HSE06 run on MnSnS4 [P2/m], spins alternating (010) planes finished: largest atomic spin magnetic moment = 3.491 μB
rVV10 run on AuC2N3 [Cmcm] finished: average volume per atom = 14 A^3/atom
LDA run on GaB3N4 [Imm2] finished: electron band mass = 0.56 m0
EAM (force field) run on WAl2 [P6_422] finished: average volume per atom = 16 A^3/atom
MACE-MPA-0 (machine-learned potential) run on ScFe5 [P6/mmm], +3% shear strain between [1-100] and [11-20] finished: strain energy = 2.909 meV/atom, shear component of the stress tensor = 2.287 GPa
PBEsol run on CuBiO2 [P2_1/m], -0.75% biaxial strain in the (001) plane (remark: without LO-TO splitting) finished: ω_max(Γ) = 641 cm⁻¹
PET-OMat-S (machine-learned potential) run on CdBeZn2S4 [I-42m] (remark: without LO-TO splitting) finished: ω_max(Γ) = 509 cm⁻¹
PBEsol run on CuAuSn [I4/mmm], +3.6% uniaxial strain along [100], other dimensions held finished: average DOS within approximately ±0.2 eV of the Fermi level = 0.306 states/eV per atom, strain energy = 9.306 meV/atom, uniaxial stress (tension positive) = 4.469 GPa
LDA run on InSc3STe5 [Cm] (remark: doubtful: the gap is so narrow that the bands may be crossed or inverted) finished: calculated smallest direct gap = 0.533 eV
CAM-B3LYP run on Cu2ZnZrS4 [Pmn2_1] finished: calculated electronic band gap = 5.2 eV
r²SCAN run on NbMoMgC [P-3m1], on the lattice of NbMoInC finished: calculated electronic band gap = 0.0 eV
HSE06 run on Sr2SnP2 [Immm] (remark: doubtful: it includes the strain energy of another functional's geometry) finished: formation energy per atom = -0.8 eV/atom
LDA run on Pb2CaNAs [P4/mmm] finished: average volume per atom = 22 A^3/atom
PET-MAD-S 1.6 (machine-learned potential) run on Hf5N4 [R-3m] finished: formation energy per atom = -1.7 eV/atom
SOGGA11 run on CsRbCd2SbAs [Amm2] (remark: doubtful: it includes the strain energy of another functional's geometry) finished: ΔE relative to the Imm2 configuration = -1.416 meV/atom
PET-MAD-S 1.6 (machine-learned potential) run on CdSiF6 [R-3] finished: bulk modulus = 27 GPa
LC-ωPBE run on MgZn2SeTe2 [P3m1] finished: calculated electronic band gap = 6.1 eV
HSE06 run on Tl2MnSnTe4 [I-42m], +2% biaxial strain in the (001) plane, other dimensions held finished: magnetization M = 0.0 Bohr magnetons per atom
AM05 run on 1:2 ordered perovskite Ba3MgTa2O9 (remark: doubtful) finished: reciprocal of the direction-averaged inverse hole effective mass = 1.274 m0
DD-r²SCANH run on C6H6O7 [P212121], at 2 GPa finished: calculated electronic band gap = 8.7 eV
r²SCAN run on HfZrTi6Ge4 [Amm2] finished: average volume per atom = 17 A^3/atom
HSE06 run on Cr2CoGe [P4/mmm] finished: calculated electronic band gap = 0.0 eV
MACE-MPA-0 (machine-learned potential) run on rhombohedral BiAlO3 [R3c] finished: average volume per atom = 12 A^3/atom
r²SCAN run on RhCo3Al4 [P4/mmm], +2.25% uniaxial strain along [001] finished: average volume per atom = 12 A^3/atom
MACE-MPA-0 (machine-learned potential) run on CoNi2InSb [P-6m2] finished: min. optical phonon freq. at Γ (imag. as negative) = 91.69 cm⁻¹
PBEsol run on ZnNbVO6 [Cm], -2% uniaxial strain along [100] finished: calculated smallest direct gap = 2.314 eV
PBEsol run on ZnIn2O4, sheet (remark: doubtful) finished: WF = 6.4 eV
r²SCAN run on LaYAl2O6 [Imm2], at 3 GPa finished: calculated smallest direct gap = 4.667 eV
PBEsol run on Cu2SnS2Te [Imm2] finished: bulk modulus = 68 GPa
LDA run on In4GaPSb4 [R3m] finished: calculated electronic band gap = 0.0 eV
TM run on Y3Sc3C2 [C2/m], C2/m order with 61% unlike pairs finished: calculated electronic band gap = 0.0 eV
HSE06+D3(BJ) run on AuCoCl3 [Cmc21], on the lattice of AgCoCl3 finished: largest atomic spin magnetic moment = 2.641 μB